Q: What does LDA give for P on the C site in Nb₂CAl (R3̄m, #166) (1 in 7)?
A: The density of states within about 0.4 eV of the Fermi level is 0.591 states/eV per atom.

Task: estimate the PBEsol result for a neutral Si monovacancy (site 1 of 4) in ordered Si₁.₅Ge₀.₅C (Pmm2, #25) (24-atom cell).
Answer: density of states within about 0.4 eV of the Fermi level 0.140 states/eV per atom

Q: What does LDA give for SnInCuGeO₆ (R3, #146)?
A: The density of states within about 0.4 eV of the Fermi level is 0.125 states/eV per atom.

Task: estimate the r2SCAN result for C on the N site in δ′-Ti₂N (I4₁/amd, #141) (25% C).
Answer: density of states within about 0.4 eV of the Fermi level 0.469 states/eV per atom

Task: estimate the PBE+D3(BJ) result for ordered InP₀.₅Sb₀.₅ (R3m, #160).
Answer: density of states within about 0.4 eV of the Fermi level 0.070 states/eV per atom

Task: estimate the LDA result for Fe substituting for Ni (site 2 of 2) in Ni4AgZn5 (P4/mmm) (25% Fe).
Answer: density of states within about 0.4 eV of the Fermi level 0.460 states/eV per atom, spin polarisation near the Fermi level -21.44 %, net spin moment of the cell 2.277 μB and largest spin moment on one atom 2.493 μB

Q: What does revPBE give for Pt₃IrGe₂Si₂ (Pm, #6)?
A: The density of states within about 0.4 eV of the Fermi level is 0.264 states/eV per atom.

Task: estimate the PBEsol result for AgSbSe₂ (P4/mmm, #123).
Answer: density of states within about 0.4 eV of the Fermi level 0.360 states/eV per atom

Task: estimate the r2SCAN result for AgIr (P4/mmm).
Answer: density of states within about 0.4 eV of the Fermi level 0.934 states/eV per atom, spin polarisation near the Fermi level -30.98 % and largest spin moment on one atom 0.919 μB

Q: What does PBEsol give for As substituting for Te (next to 3 Au and 1 In) in AuInTe2 (R3m) (1 in 14) (remark: doubtful)?
A: The density of states within about 0.4 eV of the Fermi level is 0.190 states/eV per atom.

Task: estimate the r2SCAN+rVV10 result for Nb₂HfCN₂ (C2/m, #12).
Answer: density of states within about 0.4 eV of the Fermi level 0.351 states/eV per atom

Task: estimate the LDA result for ordered CuS₀.₅Se₀.₅ (P3m1, #156).
Answer: density of states within about 0.4 eV of the Fermi level 0.348 states/eV per atom

Q: What does SCAN give for ordered Sr₀.₅Ca₀.₅Si₂ (P2/c, #13) (remark: doubtful)?
A: The density of states within about 0.4 eV of the Fermi level is 0.261 states/eV per atom.

Q: What does PBEsol give for Ti substituting for Zr (site 2 of 2) in HfZrH4 (Imma) (1 in 4)?
A: The density of states within about 0.4 eV of the Fermi level is 0.261 states/eV per atom.

Task: estimate the PBEsol result for a neutral C-on-N antisite defect in HfTiCN (R3m, #160) (28-atom cell).
Answer: density of states within about 0.4 eV of the Fermi level 0.281 states/eV per atom

Q: What does PBE+D3(BJ) give for Bi on the Te site in ordered SnSSe₀.₅Te₀.₅ (P3m1, #156) (under -0.75% of biaxial strain in the (0001) plane (on the ordered crystal's own axes), 1 in 4)?
A: The density of states within about 0.4 eV of the Fermi level is 0.278 states/eV per atom.

Task: estimate the PBE result for a neutral Zn-on-Hf antisite defect in C15 Zn₂Hf (24-atom cell).
Answer: density of states within about 0.4 eV of the Fermi level 0.710 states/eV per atom

Task: estimate the PBEsol result for Pd on the Li site in LiAu₃ (Pm3̄m, #221) (12.5% Pd) (remark: doubtful).
Answer: density of states within about 0.4 eV of the Fermi level 0.278 states/eV per atom

Q: What does PBEsol give for a neutral N vacancy in delta′-NbN (P63/mmc) (36-atom cell)?
A: The density of states within about 0.4 eV of the Fermi level is 0.288 states/eV per atom.

Q: What does RPBE give for C substituting for N (site 4 of 4) in TaMoN2 (P3m1) (25% C)?
A: The density of states within about 0.4 eV of the Fermi level is 0.350 states/eV per atom.

Task: estimate the optB88-vdW result for ordered Ta₀.₅Nb₀.₅Mo₀.₅W₀.₅Se₄ (Pmm2, #25).
Answer: density of states within about 0.4 eV of the Fermi level 0.384 states/eV per atom, highest zone-centre vibration of the computed cell 311.4 cm⁻¹ and energy of mixing from TaNbW2Se8 and TaNbMo2Se8 in the Pmm2 structure -2.332 meV/atom

Q: What does LDA give for Al on the Fe site (next to 6 Fe and 5 Ge) in Fe₃Ge₂ (P6̄m2, #187) (16.7% Al)?
A: The density of states within about 0.4 eV of the Fermi level is 0.838 states/eV per atom, the spin polarisation near the Fermi level is -29.37 %, the net spin moment of the cell is 6.992 μB and the largest spin moment on one atom is 2.029 μB.

Task: estimate the PBE result for NbSi₂C₃ (P3m1, #156).
Answer: density of states within about 0.4 eV of the Fermi level 0.361 states/eV per atom

Q: What does PW91 give for a neutral Ta-on-Al antisite defect (site 2 of 5) in Al₁₀WTa (P312, #149) (36-atom cell)?
A: The density of states within about 0.4 eV of the Fermi level is 0.253 states/eV per atom.